First-principles data

ferroelectric orthorhombic HfO2, nearest-neighbor Zr_{Hf}–F_{O} pair, charge 0, spin 1/2, on the O site with 3 Hf at a mean 2.10 Å, about C1 symmetry, nucleus: O with 3 Hf at 2.13 to 2.18 Å and 1 Zr at 2.19 Å, 2.19 Å from the atom with the most spin by r²SCAN on HSE06 geometries (remark: the electron may be partly the host's own) => oxygen-17 quadrupole coupling constant (QCC) 0.75 MHz, site spin magnetisation (Voronoi-cell integration) 0.078 electrons
alpha-Al2O3 (R-3c), nearest-neighbor Si_{Al}–Mg_{Al} pair, charge -1, spin 1/2, about C1 symmetry, nucleus: O with 1 Si at 1.73 Å and 3 Al at 1.89 to 2.09 Å, 1.73 Å from the atom with the most spin by HSE06 (remark: this charge is never the stable one; the sign means little, as η is near 1) => oxygen-17 quadrupole coupling constant (QCC) -2.84 MHz, asymmetry parameter of the electric-field-gradient (EFG) tensor 0.91
HfZrO4 (Pc), La on Zr's site next to W on Hf's site, polar orthorhombic phase, Hf and Zr in alternate (001) planes, charge 0, spin 1/2, about C1 symmetry, nucleus: O with 1 W at 1.98 Å, 2 Zr at 2.15 to 2.27 Å and 1 Hf at 2.38 Å, 1.98 Å from the atom with the most spin by r²SCAN on HSE06 geometries => oxygen-17 quadrupole coupling constant (QCC) -2.52 MHz, site spin magnetisation (Voronoi-cell integration) 0.028 electrons
baddeleyite (ZrO2), point defect Ir_{Zr}, charge +1, spin 1, about C1 symmetry, nucleus: O with 1 Ir at 1.85 Å and 2 Zr at 2.18 to 2.27 Å, 1.85 Å from the atom with the most spin by r²SCAN on HSE06 geometries (remark: the ground state is unsure) => oxygen-17 quadrupole coupling constant (QCC) -4.16 MHz, site spin magnetisation (Voronoi-cell integration) 0.306 electrons
zircon (ZrSiO4), nearest-neighbor V_{O}–Al_{Si} pair, charge +2, spin 1/2, about C1 symmetry, nucleus: O with 1 Si at 1.62 Å and 2 Zr at 2.14 to 2.28 Å, 2.61 Å from the atom with the most spin by r²SCAN on HSE06 geometries => oxygen-17 quadrupole coupling constant (QCC) 2.47 MHz, site spin magnetisation (Voronoi-cell integration) 0.036 electrons
A-type La2O3, nearest-neighbor V_{O}–Hf_{La} pair, charge -3, spin 1, on the O site with 4 La at a mean 2.39 Å, about Cs symmetry, nucleus: O with 4 La at 2.35 to 2.48 Å, 5.91 Å from the atom with the most spin by r²SCAN on HSE06 geometries (remark: the ground state is unsure) => oxygen-17 quadrupole coupling constant (QCC) -0.64 MHz, site spin magnetisation (Voronoi-cell integration) 0.005 electrons
zinc oxide ZnO, nearest-neighbor Na_{Zn}–N_{O} pair, charge -1, spin 1/2, about C3v symmetry, nucleus: O with 3 Zn at 1.91 to 1.92 Å and 1 Na at 2.17 Å, 3.6 Å from the atom with the most spin, mean of 3 alike by r²SCAN on HSE06 geometries => oxygen-17 quadrupole coupling constant (QCC) 3.91 MHz, site spin magnetisation (Voronoi-cell integration) 0.004 electrons
HfSiO4 (I4_1/amd), nearest-neighbor V_{Si}–Ti_{Hf} pair, charge -1, spin 1/2, about C2v symmetry, nucleus: O with 1 O at 1.31 Å and 2 Hf at 2.14 to 2.81 Å, with the most spin, mean of 2 alike by DD-PBE0 on HSE06 geometries (remark: the sign means little, as η is near 1) => oxygen-17 quadrupole coupling constant (QCC) -14.0 MHz